DFT results

Task: estimate the SCAN+rVV10 result for Mg$_{4}$ZnO$_{5}$ [I4/mmm, No. 139] (remark: doubtful: it includes the strain energy of another functional's geometry).
Answer: formation energy -2.81 eV/atom

Q: What does rSCAN give for Pb$_{2}$Ti$_{3}$O$_{8}$ [C2/m, No. 12] (remark: doubtful: it includes the strain energy of another functional's geometry)?
A: The formation energy is -2.75 eV/atom.